Computed values

When H in an interstitial position paired with an O vacancy defect in rhombohedral lanthanum aluminum oxide (charge +1, atom: O with 2 Al at 1.88 to 1.93 Å and 4 La at 2.59 to 2.81 Å, 2.6 Å from the defect) is calculated with DFT (r2SCAN) (remark: the H fills the vacancy), the Bader charge of O (ground state) is -1.56 e and the change in the Bader charge of O (from the perfect crystal) is -0.01 e.
When a surface O atom (bonded to 2 H and Al; donating an H bond to F, donating an H bond to O; 0.1 Å above the adsorbate-free surface's top heavy atom) beside reacted HF (split into F (on Al) and H (on O)) on hydroxylated (1-102) surface of α-Al2O3 with OH coverages of 4.1 nm⁻² (terminal) and 4.1 nm⁻² (bridging) (coverage 0.82 per nm²) is calculated with r2SCAN on r2SCAN+rVV10 geometries (remark: other products may be lower), the Bader charge of O (ground state) is -1.48 e and the Bader charge of O (with the core hole, counting its charge) is -0.95 e.
When an O atom (bonded to C and Si, and to Cu of the surface; one of 2 alike) of intact adsorbed SiMe2(OMe)2 on clean Cu(111) surface (coverage 1.14 per nm²) is calculated with r2SCAN on r2SCAN+rVV10 geometries (remark: the hole is probably overscreened in this small cell), the Bader charge of O (with the core hole, counting its charge) is -0.82 e and the adsorbate's gain of Bader electrons with the core hole (which overstates the charge transfer) is 0.33.
When Hf on Zr's site next to Si on Zr's site in monoclinic ZrO2 in P21/c (charge 0, atom: O with 1 Si at 1.64 Å, 1 Zr at 2.19 Å and 1 Hf at 2.21 Å, 1.6 Å from the defect) is calculated with DFT (r2SCAN), the Bader charge of O (ground state) is -1.50 e and the change in the Bader charge of O (from the perfect crystal) is -0.20 e.
We ran r2SCAN on r2SCAN+rVV10 geometries on an O atom (in HO2; bonded to O, and to Ga of the surface; accepting an H bond from O) of the adsorbed product of the step OH* + H2O2 → OOH* + H2O on OH-covered β-Ga2O3(010) (terminal hydroxyl density 5.8 nm⁻², bridging hydroxyl density 5.8 nm⁻²) (coverage 0.73 per nm²) (remark: the product may have lower forms; less sure, as electrons probably drifted into a level that the hole pulls down) and found that its Bader charge of O (with the core hole, counting its charge) is -0.32 e and its adsorbate's gain of Bader electrons with the core hole (which overstates the charge transfer) is 0.36.
We ran DFT (r2SCAN) on Cu in an interstitial position paired with Si-site B in quartz (silicon dioxide) in P3_221, No. 154 (charge 0) and found that its Bader charge of O (one atom 3.2 Å from the defect's centre) is -1.60 e, its Bader charge of O (one atom 3.3 Å from the defect's centre) is -1.64 e, its Bader charge of O (one atom 3.4 Å from the defect's centre) is -1.63 e, its Bader charge of Si (one atom 3.5 Å from the defect's centre) is 3.26 e, its Bader charge of Si (one atom 3.6 Å from the defect's centre) is 3.25 e and its Bader charge of Si (one atom 3.7 Å from the defect's centre) is 3.26 e.
When an O vacancy defect paired with La-site Zr in hexagonal lanthanum(III) oxide in P-3m1, No. 164 (charge +1, on the O site with 6 La at 2.73 Å) is calculated with DFT (r2SCAN), the Bader charge of O (one atom 2.1 Å from the defect's centre) is -1.39 e, the Bader charge of O (one atom 2.2 Å from the defect's centre) is -1.36 e, the Bader charge of O (one atom 2.6 Å from the defect's centre) is -1.43 e, the Bader charge of La (one atom 3.0 Å from the defect's centre) is 1.96 e, the Bader charge of La (mean over 2 atoms 3.1 Å from the defect's centre) is 1.96 e and the Bader charge of La (one atom 3.2 Å from the defect's centre) is 1.99 e.
When an O atom (bonded to Si and Ti of the surface) of reacted Co(CO)3(NO) (split into C3CoO3 (on Si and Ti), N (on Si and Ti) and O (on Si and Ti)) on clean C54-TiSi2(001) (coverage 0.64 per nm²) is calculated with r2SCAN on r2SCAN+rVV10 geometries (remark: the thin slab distorts; the surface is metastable, as it has a lower form; other products may be lower), the Bader charge of O (ground state) is -1.40 e, the Bader charge of O (with the core hole, counting its charge) is -0.89 e and the adsorbate's gain of Bader electrons with the core hole (which overstates the charge transfer) is 0.54.